{"formula": "diamond-cubic germanium", "case": "Rh_Ge defect, at the measured lattice, charge -1, atom: Ge with 1 Rh at 2.34 Å and 3 Ge at 2.47 to 2.49 Å, 2.3 Å from the defect", "xc": "PBEsol ΔSCF on r²SCAN geometries", "remark": "such values missed their lab check; one k-point can split like atoms by about 0.3 eV; less sure, as charge may have moved towards the hole", "Ge 2p core-level shift relative to the perfect crystal [eV]": -0.40}
{"formula": "a-Ga-Zn-O (cation ratio Ga:Zn = 2:1)", "case": "O atom (bonded to 2 Ga and 2 Zn; 2.88 Å from the defect) at an O vacancy holding one H (charge +1; as H on metal; the missing O was bonded to 2 Ga and 1 Zn; nearest metals Ga at 1.8 Å, Zn at 2.0 Å, Ga at 2.5 Å, Zn at 3.1 Å and Ga at 3.3 Å)", "xc": "LAK on r²SCAN geometries", "remark": "such values missed their lab check; a learned potential made the glass", "¹⁷O QCC (C_Q) [MHz]": 4.10}
{"formula": "aqueous conversion of [Co(C2H4NO2)(H2O)4]⁺ (octahedral, quartet, ligand bound by 1 O on N and 1 carbonyl O, protonated at amide N) to [Co(C2H4NO2)(H2O)5]⁺ (octahedral, quartet, ligand bound by 1 O on N, protonated at amide N)", "case": "balanced by liquid water; ligand, in any protonation state: acetohydroxamate", "xc": "r²SCAN-D4/SMD//B3LYP-D4 with no outer waters", "remark": "not checked against measurements", "standard Gibbs free energy change at 25 °C [kJ mol⁻¹]": 24.7}
{"formula": "ZrO₂:Sn (polar orthorhombic, Pca2_1) with Sn on 3.12% of cation sites and 1.56% of O sites vacant, the vacancies uncompensated", "case": "stress-free cell, one SQS of composition Zr₃₁SnO₆₃, uniform +P to -P reversal, polar ↔ spacer layers", "xc": "DFT-r2SCAN", "remark": "the same calculation in r2SCAN+rVV10 missed its lab check; real films switch at far lower fields", "intrinsic coercive field from the maximum slope of the switching path, forward [MV/cm]": 9.1, "homogeneous-switching coercive field from the path's steepest slope, backward [MV/cm]": 7.4}